First-principles data

(100)-oriented CaAu12Pb3Bi2 surface [No. 44]
functional: r2SCAN meta-GGA
surface formation energy: 0.64 J m-2

CrTh2N3 [Immm], (001) surface
functional: r2SCAN meta-GGA
surface formation energy: 1.48 J m-2